{"formula": "[CH3][N]1[SiH]2[N]([CH3])[C]12[CH3] adsorbed on Co(0001)", "xc": "rev-vdW-DF2", "remark": "some starts fell apart, so it may be short-lived", "ΔE_ZPE,ads [eV]": 0.01, "net QTAIM charge on the adsorbate [e]": 0.43, "adsorption-induced work function shift Δφ for a surface area of 0.85 nm² per adsorbate [eV]": -2.34, "highest harmonic vibrational frequency of the adsorbate [cm^-1]": 3049}
{"formula": "SiO adsorbed on Al-terminated Al3Ti(110)", "xc": "rev-vdW-DF2", "remark": "some starts fell apart, so it may be short-lived", "ΔE_ZPE,ads [eV]": 0.03, "net QTAIM charge on the adsorbate [e]": -2.05, "adsorption-induced work function shift Δφ for a surface area of 1.4 nm² per adsorbate [eV]": 0.09, "highest harmonic vibrational frequency of the adsorbate [cm^-1]": 449}
{"formula": "Al(CH3)Cl2 adsorbed on NiAl(110) exposing both Al and Ni atoms", "xc": "rev-vdW-DF2", "ΔE_ZPE,ads [eV]": 0.01, "net QTAIM charge on the adsorbate [e]": -0.26, "adsorption-induced work function shift Δφ for a surface area of 0.94 nm² per adsorbate [eV]": 0.17, "highest harmonic vibrational frequency of the adsorbate [cm^-1]": 3007}
{"formula": "PhMe adsorbed on Mo(110)", "xc": "rev-vdW-DF2", "ΔE_ZPE,ads [eV]": -0.1, "net QTAIM charge on the adsorbate [e]": -0.97, "adsorption-induced work function shift Δφ for a surface area of 1.12 nm² per adsorbate [eV]": -0.73, "highest harmonic vibrational frequency of the adsorbate [cm^-1]": 3070}
{"formula": "Al(Me-amd)(C2H5)2 on the Al/Co-terminated CoAl(110) surface", "case": "Me-amd: N,N'-dimethylacetamidinate", "xc": "rev-vdW-DF2", "ΔE_ZPE,ads [eV]": 0, "net QTAIM charge on the adsorbate [e]": -0.21, "adsorption-induced work function shift Δφ for a surface area of 1.6 nm² per adsorbate [eV]": -0.84, "highest harmonic vibrational frequency of the adsorbate [cm^-1]": 3071}
{"formula": "C2H4 adsorbed on Al/Sc-terminated Al3Sc(111)", "xc": "rev-vdW-DF2", "ΔE_ZPE,ads [eV]": 0.01, "net QTAIM charge on the adsorbate [e]": -1.36, "adsorption-induced work function shift Δφ for a surface area of 1.16 nm² per adsorbate [eV]": -0.32, "highest harmonic vibrational frequency of the adsorbate [cm^-1]": 2983}
{"formula": "RuOF3/Ru(0001)", "xc": "rev-vdW-DF2", "ΔE_ZPE,ads [eV]": 0.03, "net QTAIM charge on the adsorbate [e]": -1.19, "adsorption-induced work function shift Δφ for a surface area of 1.02 nm² per adsorbate [eV]": 0.67, "highest harmonic vibrational frequency of the adsorbate [cm^-1]": 637}
{"formula": "adsorbed SiH3F on Si-terminated Mo3Si(110)", "xc": "rev-vdW-DF2", "ΔE_ZPE,ads [eV]": 0.02, "net QTAIM charge on the adsorbate [e]": -0.42, "adsorption-induced work function shift Δφ for a surface area of 1.35 nm² per adsorbate [eV]": 0.22, "highest harmonic vibrational frequency of the adsorbate [cm^-1]": 2139}
{"formula": "surface-bound I2 on (10-11)-oriented hexagonal MoSi2 with silicon termination", "xc": "rev-vdW-DF2", "remark": "some starts fell apart, so it may be short-lived", "ΔE_ZPE,ads [eV]": 0.01, "net QTAIM charge on the adsorbate [e]": -0.35, "adsorption-induced work function shift Δφ for a surface area of 1.07 nm² per adsorbate [eV]": 0.74, "highest harmonic vibrational frequency of the adsorbate [cm^-1]": 125}
{"formula": "Al(CH3CH(CH2)CH3)Br2* on Al-terminated γ-TiAl(110)", "xc": "rev-vdW-DF2", "ΔE_ZPE,ads [eV]": -0.02, "net QTAIM charge on the adsorbate [e]": -1.10, "adsorption-induced work function shift Δφ for a surface area of 1.37 nm² per adsorbate [eV]": 0.34, "highest harmonic vibrational frequency of the adsorbate [cm^-1]": 2989}
{"formula": "BH2OH/W(110)", "xc": "rev-vdW-DF2", "ΔE_ZPE,ads [eV]": 0.02, "net QTAIM charge on the adsorbate [e]": -0.70, "adsorption-induced work function shift Δφ for a surface area of 1.14 nm² per adsorbate [eV]": -0.38, "highest harmonic vibrational frequency of the adsorbate [cm^-1]": 3586}
{"formula": "N(CH3)3/Rh(111)", "xc": "rev-vdW-DF2", "ΔE_ZPE,ads [eV]": 0.05, "net QTAIM charge on the adsorbate [e]": 0.15, "adsorption-induced work function shift Δφ for a surface area of 1.01 nm² per adsorbate [eV]": -1.22, "highest harmonic vibrational frequency of the adsorbate [cm^-1]": 2987}
{"formula": "CH3CH(CH3)CH3 adsorbed on the Mo/N-terminated (001) surface of β-Mo2N", "xc": "rev-vdW-DF2", "ΔE_ZPE,ads [eV]": -0.02, "net QTAIM charge on the adsorbate [e]": -0.05, "adsorption-induced work function shift Δφ for a surface area of 1.08 nm² per adsorbate [eV]": -0.47, "highest harmonic vibrational frequency of the adsorbate [cm^-1]": 3006}
{"formula": "HI adsorbed on TiN(100) exposing both N and Ti atoms", "xc": "rev-vdW-DF2", "ΔE_ZPE,ads [eV]": 0.03, "net QTAIM charge on the adsorbate [e]": -0.04, "adsorption-induced work function shift Δφ for a surface area of 1.07 nm² per adsorbate [eV]": -0.11, "highest harmonic vibrational frequency of the adsorbate [cm^-1]": 2029}
{"formula": "F adatom on Ir(111)", "xc": "rev-vdW-DF2", "ΔE_ZPE,ads [eV]": 0.04, "net QTAIM charge on the adsorbate [e]": -0.57, "adsorption-induced work function shift Δφ for a surface area of 1.03 nm² per adsorbate [eV]": 0.33, "highest harmonic vibrational frequency of the adsorbate [cm^-1]": 497}
{"formula": "cyclo[C(CH2)CHCHCHCH] ring on Ni-terminated Ni2Si(100), δ phase, axes ordered b < a < c", "xc": "rev-vdW-DF2", "ΔE_ZPE,ads [eV]": -0.02, "net QTAIM charge on the adsorbate [e]": -0.39, "adsorption-induced work function shift Δφ for a surface area of 1.05 nm² per adsorbate [eV]": -0.71, "highest harmonic vibrational frequency of the adsorbate [cm^-1]": 3107}
{"formula": "adsorbed SiBr2Cl2 on Si-terminated C54-TiSi2(111)", "xc": "rev-vdW-DF2", "ΔE_ZPE,ads [eV]": 0.02, "net QTAIM charge on the adsorbate [e]": -0.04, "adsorption-induced work function shift Δφ for a surface area of 1.36 nm² per adsorbate [eV]": -0.05, "highest harmonic vibrational frequency of the adsorbate [cm^-1]": 578}
{"formula": "RuO2 on CsCl-type RuSi(110) terminated by both Ru and Si", "xc": "rev-vdW-DF2", "remark": "the surface itself rearranges", "ΔE_ZPE,ads [eV]": 0.07, "net QTAIM charge on the adsorbate [e]": -2.03, "adsorption-induced work function shift Δφ for a surface area of 0.97 nm² per adsorbate [eV]": 0.02, "highest harmonic vibrational frequency of the adsorbate [cm^-1]": 693}
{"formula": "adsorbed SiH2Cl2 on Si-terminated CoSi2(111)", "xc": "rev-vdW-DF2", "ΔE_ZPE,ads [eV]": 0.02, "net QTAIM charge on the adsorbate [e]": -0.04, "adsorption-induced work function shift Δφ for a surface area of 1.12 nm² per adsorbate [eV]": -0.17, "highest harmonic vibrational frequency of the adsorbate [cm^-1]": 2212}
{"formula": "HN(CH3)2 adsorbed on NiSi(111) exposing both Ni and Si atoms", "xc": "rev-vdW-DF2", "ΔE_ZPE,ads [eV]": 0.09, "net QTAIM charge on the adsorbate [e]": -0.03, "adsorption-induced work function shift Δφ for a surface area of 1.16 nm² per adsorbate [eV]": -1.14, "highest harmonic vibrational frequency of the adsorbate [cm^-1]": 3190}
{"formula": "SiH3Br/TiSi(210) (Si termination, lattice parameters b < c < a)", "xc": "rev-vdW-DF2", "ΔE_ZPE,ads [eV]": 0, "net QTAIM charge on the adsorbate [e]": -0.72, "adsorption-induced work function shift Δφ for a surface area of 0.97 nm² per adsorbate [eV]": 0.17, "highest harmonic vibrational frequency of the adsorbate [cm^-1]": 2150}
{"formula": "chd adsorbed on Cu(111)", "case": "chd: 1,3-cyclohexadiene", "xc": "rev-vdW-DF2", "ΔE_ZPE,ads [eV]": -0.01, "net QTAIM charge on the adsorbate [e]": -0.01, "adsorption-induced work function shift Δφ for a surface area of 0.9 nm² per adsorbate [eV]": -1.01, "highest harmonic vibrational frequency of the adsorbate [cm^-1]": 3083}
{"formula": "AlH2(acac) adsorbed on Al/Rh-terminated RhAl(110)", "case": "acac: acetylacetonate", "xc": "rev-vdW-DF2", "ΔE_ZPE,ads [eV]": 0.01, "net QTAIM charge on the adsorbate [e]": 0.70, "adsorption-induced work function shift Δφ for a surface area of 1.01 nm² per adsorbate [eV]": -1.69, "highest harmonic vibrational frequency of the adsorbate [cm^-1]": 3120}
{"formula": "adsorbed RuO4 on Al-terminated RuAl(100)", "xc": "rev-vdW-DF2", "remark": "the surface itself rearranges", "ΔE_ZPE,ads [eV]": 0.01, "adsorption-induced work function shift Δφ for a surface area of 1.07 nm² per adsorbate [eV]": 1.34, "highest harmonic vibrational frequency of the adsorbate [cm^-1]": 522}
{"formula": "CpH adsorbed on Si-terminated HfSi(210) (axes b < c < a)", "xc": "rev-vdW-DF2", "ΔE_ZPE,ads [eV]": 0.02, "net QTAIM charge on the adsorbate [e]": -1.11, "adsorption-induced work function shift Δφ for a surface area of 1.07 nm² per adsorbate [eV]": -0.48, "highest harmonic vibrational frequency of the adsorbate [cm^-1]": 3115}
{"formula": "SiH4(ads) on PtSi(011) (b < a < c setting) with outermost Si layer", "xc": "rev-vdW-DF2", "ΔE_ZPE,ads [eV]": 0.03, "net QTAIM charge on the adsorbate [e]": -0.02, "adsorption-induced work function shift Δφ for a surface area of 1.58 nm² per adsorbate [eV]": -0.03, "highest harmonic vibrational frequency of the adsorbate [cm^-1]": 2173}
{"formula": "CpH adsorbed on Si-terminated NiSi2(111)", "xc": "rev-vdW-DF2", "ΔE_ZPE,ads [eV]": 0.06, "net QTAIM charge on the adsorbate [e]": -0.98, "adsorption-induced work function shift Δφ for a surface area of 1.15 nm² per adsorbate [eV]": -0.46, "highest harmonic vibrational frequency of the adsorbate [cm^-1]": 3100}
{"formula": "adsorbed CH2NH on Al-terminated Al3Ta(110)", "xc": "rev-vdW-DF2", "ΔE_ZPE,ads [eV]": 0.07, "net QTAIM charge on the adsorbate [e]": -1.43, "adsorption-induced work function shift Δφ for a surface area of 1.4 nm² per adsorbate [eV]": -0.23, "highest harmonic vibrational frequency of the adsorbate [cm^-1]": 3279}
{"formula": "CH3CH2I/Ni(111)", "xc": "rev-vdW-DF2", "ΔE_ZPE,ads [eV]": -0.01, "net QTAIM charge on the adsorbate [e]": 0.14, "adsorption-induced work function shift Δφ for a surface area of 0.85 nm² per adsorbate [eV]": -1.23, "highest harmonic vibrational frequency of the adsorbate [cm^-1]": 3046}
{"formula": "adsorbed SiH2F2 on Si-terminated TaSi2(10-12)", "xc": "rev-vdW-DF2", "ΔE_ZPE,ads [eV]": -0.02, "net QTAIM charge on the adsorbate [e]": -0.68, "adsorption-induced work function shift Δφ for a surface area of 1.53 nm² per adsorbate [eV]": 0.22, "highest harmonic vibrational frequency of the adsorbate [cm^-1]": 1512}
{"formula": "CH3NH2(ads) on IrSi(011) (b < a < c setting) with outermost Si layer", "xc": "rev-vdW-DF2", "ΔE_ZPE,ads [eV]": 0.1, "net QTAIM charge on the adsorbate [e]": 0.00, "adsorption-induced work function shift Δφ for a surface area of 1.57 nm² per adsorbate [eV]": -0.85, "highest harmonic vibrational frequency of the adsorbate [cm^-1]": 3363}